## monoclinic La2CuTiO6 (P21/c, #14)
r2SCAN results
calculated direct gap Eg^dir: 0.86 eV

## tetragonal CaBeSiS4 (I-4, #82)
PBE results
calculated direct gap Eg^dir: 3.47 eV

## monoclinic AgAsI2F6 (P2/m, #10)
r2SCAN results
calculated direct gap Eg^dir: 0.27 eV

## tetragonal CdAlBO4 (I-4, #82)
r2SCAN results
calculated direct gap Eg^dir: 4.12 eV

## tetragonal Cs2AgBiCl6 (P4/mmm, #123)
HSEsol results
calculated direct gap Eg^dir: 1.33 eV
mass density: 4.24 g/cc
E_compound − E_competing phases: 36 meV per atom

## BaEu2(BO3)2 (C2)
r2SCAN results
calculated direct gap Eg^dir: 0.05 eV

## monoclinic Pb(SeO3)2 (P21/c, #14)
HSE06 results
calculated direct gap Eg^dir: 3.01 eV

## orthorhombic LaAcSeS2 (Pnma, #62)
HSE06 results
calculated direct gap Eg^dir: 1.73 eV

## tetragonal LuBiO2I2 (P4mm, #99)
HSE06 results
calculated direct gap Eg^dir: 3.21 eV

## MgCuP (Pnma)
HSE06 results
calculated direct gap Eg^dir: 1.44 eV

## B2 CsI
HSE06 results
calculated direct gap Eg^dir: 5.05 eV
expt.: band gap = 6.0 eV

## La4O4SeS (P2/m)
PBE results
calculated direct gap Eg^dir: 2.79 eV

## half-Heusler ScNiBi (F-43m)
HSE06 results
calculated direct gap Eg^dir: 1.33 eV

## tetragonal Rb2WCl6 (I4/mmm, #139)
r2SCAN+rVV10 results
calculated direct gap Eg^dir: 0.24 eV

## tetragonal Cs3GeF7 (P4/mbm, #127)
r2SCAN results
calculated direct gap Eg^dir: 5.66 eV

## monoclinic RbNb3O2N4 (C2/m, #12)
r2SCAN+rVV10 results
calculated direct gap Eg^dir: 1.71 eV